Computed values

We ran r2SCAN on a Ga atom (bonded to 5 O and 1 H; to 5 O without the defect; 1.97 Å from the defect) at interstitial H (charge -1; as H on metal; nearest metals Ga at 1.6 Å, Ga at 2.0 Å, Ga at 2.8 Å, In at 3.2 Å and In at 3.2 Å) in amorphous In-Ga oxide (In:Ga = 1:1) (remark: such values missed their lab check; a learned potential made the glass; usually not the lowest form at this charge) and found that its quadrupole coupling C_Q of ⁷¹Ga is 15.3 MHz and its field-gradient asymmetry η is 0.25.
We ran RPBE//rev-vdW-DF2 on O₂/Ir(111) (remark: the same calculation in rev-vdW-DF2 missed its lab check on binding energies) and found that its harmonic free energy of adsorption at 10 Pa (200 °C) is 0.36 eV, its harmonic free energy of adsorption at 10 Pa (300 °C) is 0.61 eV and its harmonic free energy of adsorption at 10 Pa (400 °C) is 0.86 eV.
We ran scalar-relativistic MP2 on a free pair of neutral titanium and bismuth atoms (lowest state identified, spin-unrestricted SCF) (remark: unlike r2SCAN's) and found that its net number of unpaired spins (1.8 Å apart) is 1 and its net number of unpaired spins (2 Å apart) is 1.
When dissociative electron ionisation of isolated SiCl₂(AsH₃) (products: SiCl₂, AsH₃⁺, 2 e⁻) is calculated with B2GP-PLYP-D3(BJ)//ωB97X-D3(BJ) (remark: not checked against measurements), the thermochemical threshold energy at 0 K is 9.91 eV.